Simulation summary

DFT-r2SCAN predicts that tellurium-doped diamond (Fd-3m, 1.56% of C sites substituted, 2.8×10²¹ cm⁻³) (periodic array of neutral dopants, at the undoped r2SCAN lattice, site symmetry 3m, no spin-orbit coupling) (remark: not checked against measurements; another form is close in energy, and other methods may prefer it) has a calculated Te p gap-level centroid, E − E_VBM of 3.65 eV, a calculated bottom of the Te p in-gap level, above E_VBM of 3.19 eV, a calculated top of the in-gap Te p band, measured from the valence band maximum of 3.87 eV, a fractional occupation of the Te p impurity level within the gap of 100 % and a Te site projection of the Te p impurity level in the gap of 35 %.